Calculated properties

TaSiC2 (P63mc) | PW91 | electronic density of states near the Fermi level (within about 0.2 eV): 0.343 states/eV per atom
ordered Hf<sub>0.5</sub>Ti<sub>0.5</sub>B<sub>2</sub> (P6/mmm, no. 191), +3.6% uniaxial strain along [0001] | GGA-PBEsol | electronic density of states near the Fermi level (within about 0.2 eV): 0.116 states/eV per atom | elastic strain energy: 14.69 meV per atom | applied uniaxial stress (σ > 0 for tension): 14.39 GPa
As1 Ga4 N2 P1 (P3m1, no. 156) | r²SCAN | electronic density of states near the Fermi level (within about 0.2 eV): 0.064 states/eV per atom
Cd1 Ir4 (R-3m, no. 166), -0.75% biaxial strain in the (0001) plane | vdW-DF | electronic density of states near the Fermi level (within about 0.2 eV): 0.982 states/eV per atom | elastic strain energy: 2.529 meV per atom | average of the two in-plane principal stresses (tension taken as positive): -3.897 GPa
C2 N3 V5 (R-3m, no. 166), at 8 GPa | LDA | electronic density of states near the Fermi level (within about 0.2 eV): 0.610 states/eV per atom
RuCoSi4 (P4/mmm), at 4 GPa | r²SCAN | electronic density of states near the Fermi level (within about 0.2 eV): 0.345 states/eV per atom
Au1 Cu1 Sn2 (Pnnm, no. 58), -1% uniaxial strain along [010] | GGA-PBE | electronic density of states near the Fermi level (within about 0.2 eV): 0.333 states/eV per atom | elastic strain energy: 0.261 meV per atom | applied uniaxial stress (σ > 0 for tension): -0.514 GPa
As4 Mo3 Nb1 (Pm, no. 6), +1% biaxial strain in the (001) plane, other dimensions held | GGA-PBEsol | electronic density of states near the Fermi level (within about 0.2 eV): 0.588 states/eV per atom | elastic strain energy: 3.492 meV per atom | average of the two in-plane principal stresses (tension taken as positive): 3.394 GPa
Ge1 Pt1 Si1 Ti1 (Pmc2<sub>1</sub>, no. 26), +4.5% biaxial strain in the (001) plane, other dimensions held | LAK | electronic density of states near the Fermi level (within about 0.2 eV): 0.504 states/eV per atom | elastic strain energy: 52.68 meV per atom | average of the two in-plane principal stresses (tension taken as positive): 10.29 GPa
Fe3 Mn3 Sn2 (P4mm, no. 99) | GGA-PBEsol | electronic density of states near the Fermi level (within about 0.2 eV): 0.706 states/eV per atom | spin polarization near E<sub>F</sub>: 14.26 % | largest single-site spin moment (m<sub>max</sub>): 2.203 μB
Ru1 Si1 (Fm-3m, no. 225) | LDA (remark: doubtful) | electronic density of states near the Fermi level (within about 0.2 eV): 0.329 states/eV per atom
Mo1 S2 Se2 Ti1 (P3m1, no. 156), +3% biaxial strain in the (0001) plane | rVV10 (remark: doubtful) | electronic density of states near the Fermi level (within about 0.2 eV): 0.249 states/eV per atom
Fe1 O6 Ru1 Sc2 (Pmm2, no. 25) | GGA-PBEsol | electronic density of states near the Fermi level (within about 0.2 eV): 0.377 states/eV per atom | spin polarization near E<sub>F</sub>: -63.58 % | largest single-site spin moment (m<sub>max</sub>): 3.432 μB
Mo1 S5 V1 (I4mm, no. 107) | revPBE | electronic density of states near the Fermi level (within about 0.2 eV): 0.677 states/eV per atom
Hf1 Se4 V1 (P2/m, no. 10), +1.5% biaxial strain in the (100) plane | GGA-PBEsol (remark: doubtful: the average over energy may be far from the value at the Fermi level itself, and can even change the other way) | electronic density of states near the Fermi level (within about 0.2 eV): 0.487 states/eV per atom | spin polarization near E<sub>F</sub>: 75.72 %
Sr2NbSnO6 (Fm-3m) | LDA | electronic density of states near the Fermi level (within about 0.2 eV): 0.199 states/eV per atom
CuSbTe2 (R-3m) | GGA-PBEsol | electronic density of states near the Fermi level (within about 0.2 eV): 0.335 states/eV per atom | average electron speed at the Fermi level: 8.903 10⁵ m/s
ε-TaN (P-62m, no. 189), +3% biaxial strain in the (0001) plane, other dimensions held | rev-vdW-DF2 (remark: doubtful: the k-mesh, or the interpolation on it, may be too coarse) | electronic density of states near the Fermi level (within about 0.2 eV): 0.102 states/eV per atom
Sb2 Sr1 Zn2 (P-3m1, no. 164), on the lattice of CaZn2Sb2 | r²SCAN (remark: doubtful) | electronic density of states near the Fermi level (within about 0.2 eV): 0.017 states/eV per atom
Ag1 W2 (P-3m1, no. 164) | GGA-PBE | electronic density of states near the Fermi level (within about 0.2 eV): 0.744 states/eV per atom | average electron speed at the Fermi level: 4.292 10⁵ m/s | Drude ħω_p (rms average over x, y and z): 5.566 eV | ħω_p,ab: 5.378 eV | Drude ħω_p (c-axis component): 5.923 eV | product of resistivity and electron mean free path, averaged over directions: 8.919 10⁻¹⁶ Ω m²
hcp Hf (P6<sub>3</sub>/mmc, no. 194) | GGA-PBE | electronic density of states near the Fermi level (within about 0.2 eV): 0.791 states/eV per atom | average electron speed at the Fermi level: 3.989 10⁵ m/s
TaMo (Pm-3m), +1.5% biaxial strain in the (111) plane, other dimensions held | vdW-DF-cx | electronic density of states near the Fermi level (within about 0.2 eV): 0.619 states/eV per atom | average electron speed at the Fermi level: 7.656 10⁵ m/s | elastic strain energy: 13.18 meV per atom | average of the two in-plane principal stresses (tension taken as positive): 7.829 GPa
Ga1 Li1 O2 (P4mm, no. 99) | PBE+D3(BJ) (remark: doubtful) | electronic density of states near the Fermi level (within about 0.2 eV): 0.020 states/eV per atom
Mg4SiGe3 (Amm2) | GGA-PBE | electronic density of states near the Fermi level (within about 0.2 eV): 0.367 states/eV per atom